Simulation summary

Calculations on NaLiNb2O6 in R3 (-0.8% uniaxial strain along [0001]) with r2SCAN meta-GGA yield a harmonic mean of the directional hole effective masses of 2.790 m0.

With DFT (PBEsol), we obtain for CdP₂ in #98 a harmonic mean of the directional hole effective masses of 0.662 m0.

Calculations on MgGeO₂ in #99 with r2SCAN meta-GGA (remark: doubtful) yield a harmonic mean of the directional hole effective masses of 1.460 m0.

With r2SCAN meta-GGA, we obtain for ordered Na₀.₇₅Li₀.₂₅I in #215 a harmonic mean of the directional hole effective masses of 1.374 m0.

Calculations on GaAlB₃N₅ in #160 with DFT (PBEsol) yield a harmonic mean of the directional hole effective masses of 0.974 m0.

With DFT (PBEsol), we obtain for LuNbO₄ in #115 a harmonic mean of the directional hole effective masses of 1.431 m0.

Calculations on PbSrSn₂O₆ in #187 with DFT (PBEsol) (remark: doubtful) yield a harmonic mean of the directional hole effective masses of 1.228 m0.

Calculations on FeSi-type OsSi in P213 with r2SCAN meta-GGA yield a harmonic mean of the directional hole effective masses of 0.969 m0.

With DFT (PBEsol), we obtain for ordered Ga₀.₈Al₀.₂P₀.₂As₀.₈ in #8 (+0.75% biaxial strain parallel to (001)) a harmonic mean of the directional hole effective masses of 0.128 m0, an E_strained − E_unstrained of 1.051 meV atom⁻¹ and a ⟨σ_∥⟩ (tension positive) of 1.004 GPa.

With DFT (PBE), we obtain for ZrTi3O8 in C222 (+2.4% shear strain between [100] and [010]) (remark: doubtful: the cells may differ in a second way, such as a distortion that only some of them made, so their differences needn't come from the stated change) a harmonic mean of the directional hole effective masses of 2.590 m0, an E_strained − E_unstrained of 0.724 meV atom⁻¹ and a shear stress of 0.887 GPa.

Calculations on Bi₂ScAlO₆ in #123 (at 6 GPa) with DFT (PBEsol) (remark: doubtful) yield a harmonic mean of the directional hole effective masses of 1.481 m0.

Calculations on Sn₂OH₂ in #12 with rev-vdW-DF2 yield a harmonic mean of the directional hole effective masses of 0.304 m0.